First-principles data

Task: estimate the DFT code (PBE, five facets) result for AuIn₂ (C₁) (In richness: 0.8).
Answer: share of {100} facets 5.92 %, mean work function 3.97 eV, spread of the work function 47 meV and mean surface stress 0.336 N/m

Q: What does r²SCAN+rVV10 give for Zr₂CdC (space group P6₃/mmc)?
A: The volume is 18.2 Å³/atom.

Q: What does DFT (r2SCAN) give for Ag₂CoO₂ (space group P-3m1)?
A: The volume is 12.2 Å³/atom.

Task: estimate the DFT (r2SCAN) result for CuMoO₄-III.
Answer: density 5.56 g/cm³, energy above competing phases -7 meV/atom and cohesive energy 5.13 eV/atom

Task: estimate the r²SCAN+D4 result for ThTeO₄ (space group Pbcn).
Answer: formation energy -2.66 eV/atom

Task: estimate the r²SCAN+rVV10 result for Ga2O3 (space group I4/mmm).
Answer: formation energy -1.79 eV/atom
When Ga2O3 (β, monoclinic, C2/m) is measured, the formation enthalpy is -1089.1 kJ/mol, or -2.2576 eV/atom.

Task: estimate the DFT (r2SCAN) result for antifluorite Li₂Po.
Answer: formation energy -1.01 eV/atom

Q: What does hybrid DFT (HSE06) give for RaUO₄ (space group R-3m)?
A: The calculated band gap is 3.28 eV.

Q: What does DFT (PBE) give for the YScPd₂ (110) surface (space group Fm-3m)?
A: The surface energy is 1.01 J/m2.

Q: What does DFT (r2SCAN) give for CdSnO3 (space group Pnma)?
A: The volume is 12.1 Å³/atom.

Task: estimate the VASP (PBEsol) result for sodium-doped SnS with a dopant concentration of 10^19.7 cm⁻³, annealed at 350 °C after growth at 380 °C, an anion share of 1 and a hydrogen partial pressure of 10^−4 bar (remark: hydrogen from H2 or its compound with the anion, whichever gives it the lower chemical potential).
Answer: log10 of the holes per cm³ 19.72, log10 of the solubility per cm³ 20.27 and supersaturation -0.192 eV

Q: What does r²SCAN+rVV10 give for 1T-Lu₂CCl₂?
A: The barrier to sliding is 1.11 meV/Å².

Task: estimate the DFT (PBEsol) result for TiAuAl₂ (space group P4/mmm).
Answer: density 7.98 g/cm³ and states at Fermi level 0.48 per eV per atom

Task: estimate the DFT (PBE) result for the CeTh₃ (221) surface (space group Pm-3m).
Answer: surface energy 1.29 J/m2

Task: estimate the DFT (r2SCAN) result for Pu₃Mg₄Ni₄ (space group Immm) (remark: the magnetic order is undecided).
Answer: largest atomic moment 4.67 μB, magnetisation 0.00 T, size of the spin polarisation at Fermi level 0.0 % and lead of parallel spins over the best other order -1 meV per magnetic atom

Task: estimate the DFT (r2SCAN) result for H|Si1Ge2Si1|CH3 at +1.6% strain with 21×10¹² electrons per cm².
Answer: Stark shift of the gap -17 meV, gate voltage 2.66 V and capacitance-equivalent thickness 1.70 nm